First-principles data

Crystal	Symmetry	System	Functional	Result
CHf<sub>2</sub>O	R3m, no. 160	on the lattice of Hf2CN	GGA-PBEsol	density of electronic states g(E) within roughly 0.2 eV on either side of the Fermi level 0.381 states/eV per atom; directionally averaged bare plasma frequency 3.633 eV; in-plane Drude plasma frequency 3.528 eV; Drude ħω_p (c-axis component) 3.833 eV; ⟨ρλ⟩ (orientational average) 18.03 10⁻¹⁶ Ω m²; in-plane ρλ product 19.94 10⁻¹⁶ Ω m²
3C-silicon carbide	F-43m, no. 216	+2.4% uniaxial strain along [110]	PET-MAD-S 1.6 (machine-learned potential)	strain energy 7.387 meV per atom; axial stress under uniaxial loading (tensile positive) 9.540 GPa